Calculated properties

DFT-HSE06 run on MgZnGa (space group P-6m2), Ag substituting for Zn, 1 in 12 (remark: doubtful: the cell's symmetry or starting geometry may have kept it from a lower structure) finished: substitution energy E_sub = -0.17 eV